elemental tin (Sn) (C2/m) | DFT (r2SCAN) | formation energy from the elements 0.07 eV atom⁻¹; vs expt.: Sn (grey, Fd-3m): formation enthalpy -2.1 kJ/mol (298 K)
LuNbOs2 (Fm-3m), without spin polarization | DFT (r2SCAN) | formation energy from the elements -0.35 eV atom⁻¹